{"compound": "La4NiPt3Zn2", "space_group": "Cm, No. 8", "method": "PET-OMat-S (machine-learned potential)", "S-wave velocity of the polycrystalline material [km s⁻¹]": 1.543, "Debye temperature from elastic constants [K]": 183.4}
{"compound": "V5Ni", "space_group": "Cmmm, No. 65", "system": "4.5 GPa", "method": "PBEsol", "wavenumber of the lowest-lying optical phonon at the Brillouin zone centre (negative if imaginary) [cm-1]": 149.1}
{"compound": "Cd3Hg2SeTe4", "space_group": "I-4m2", "method": "r2SCAN+rVV10", "electron effective mass [mₑ]": 0.04}
{"compound": "Fe3Ge", "space_group": "Pm-3m", "system": "-3% uniaxial strain along [111]", "method": "r²SCAN", "wavenumber of the lowest-lying optical phonon at the Brillouin zone centre (negative if imaginary) [cm-1]": 196.3}